Computed values

## LiBa3IrO6 (C2/c)
r2SCAN results
Vzz(Li): -0.142 ×10²¹ V/m²
(Vxx − Vyy)/Vzz at the Li site: 0.83
magnitude of e²qQ/h at the Li site: 0.138 MHz
highest Li NQR frequency: 0.076 MHz

## SnAlMg14 (Amm2)
r2SCAN results
interband ε2 at 3 eV: 3.5
interband ε2 at 5 eV: 0.70

## Zn13Ni2 (P-1)
r2SCAN results
density of states at the Fermi level: 0.26 per eV per atom

## Zr2CrS4 (C2/m)
r2SCAN results
magnitude of e²qQ/h at the Zr site: 13.8 MHz
highest Zr NQR frequency: 4.13 MHz